First-principles data

Formula & Symmetry & Case & Method & Remark & Result & experimental value \\
\hline
Bi2AuLa & #129 & (101)-oriented surface & r2SCAN+rVV10 & - & surface energy γ 0.79 J m-2 & - \\
ScTh3N & #221 & (100)-oriented surface & DFT-r2SCAN & - & surface energy γ 1.17 J m-2 & - \\
Cu2HfGa & Fm-3m & - & r2SCAN, from the Fermi surface & - & mean free-carrier plasma frequency ωpl 5.98 eV & - \\
Sc3RhO & Cmcm & interstitial S & DFT-r2SCAN & - & change in the cell's net magnetic moment due to a single sulfur interstitial 0.00 Bohr magnetons & - \\
Fe2P2O7 & P21/c & - & r2SCAN+U & - & shear modulus of elasticity 53 GPa; E 136 GPa & - \\
Pr3Sn & Pm-3m & (111) surface & DFT-r2SCAN & - & Ead (intact NH3, r2SCAN) -0.76 eV & - \\
Rh6VTi5 & #123 & (102)-oriented surface & DFT-r2SCAN & - & surface energy γ 2.20 J m-2 & - \\
Rh13Pt3 & Amm2 & (111) surface & DFT-r2SCAN & - & meta-GGA (r2SCAN) adsorption energy for *O 0.10 eV; r2SCAN Ead(CO) -2.25 eV; r2SCAN adsorption energy of O relative to that of CO 2.345 eV & - \\
Ba4DyO10B3 & #8 & atoms: as cut & G0W0@r2SCAN & 4f levels left out & calculated Eg (G0W0) 6.37 eV & - \\
tristrontium magnesium disilicate & #15 & - & DFT-HSE06 & - & enthalpy of formation -3.09 eV/atom & Sr3MgSi2O8 (P21/c): formation enthalpy = -1058.9 kcal/mol (298 K) \\
RuTmP & #189 & species: N2 & DFT-r2SCAN & - & −ΔE_rxn for N2 uptake 5.22 eV per molecule; first-step N2 uptake by mass 1.7 % & - \\
Cu8PdSc3 & #166 & - & DFT-r2SCAN & - & average energy of a set of vacancies 1.21 eV & - \\